At the RPBE//rev-vdW-DF2 level, the elementary step CHOH* + * → COH* + H* on NiSi2(111) with Si termination (remark: not checked against measurements) shows a ΔE of reaction with adsorbates at infinite separation of 0.61 eV.

At the r²SCAN+rVV10//rev-vdW-DF2 level, the reaction acac* → CH3C(O)CC(CH3)O* + H* on Ru/Si-terminated CsCl-type RuSi(110) (acac: acetylacetonate) (remark: not checked against measurements) shows a ΔE of reaction with adsorbates at infinite separation of 0.00 eV.

At the RPBE//rev-vdW-DF2 level, decomposition of adsorbed CH3NCH to adsorbed CH3N and adsorbed CH on Al/Co-terminated CoAl(110) (remark: not checked against measurements) shows a ΔE of reaction with adsorbates at infinite separation of -0.12 eV.

At the r²SCAN+rVV10//rev-vdW-DF2 level, Mo–ligand bond scission in Mo((CH3)3CN)* forming Mo* and (CH3)3CN* on Mo3Si(110) with Si termination (remark: this method puts whole depositions too far uphill) shows a ΔE of reaction with adsorbates at infinite separation of 0.60 eV.